Simulation summary

[PBE] Sr2MgWO6 [I4/m], -3% biaxial strain in the (001) plane, other dimensions held: static dielectric constant = 17.8
[r2SCAN] HfTiZr2O8 [I-42m]: static dielectric constant = 35.9
[PBE] AgLiF₂ [#166], uniaxial [1-100] strain of -1%: static dielectric constant = 8.5
[PBEsol] K₂HF [#123], +3% (110) biaxial strain: static dielectric constant = 9.3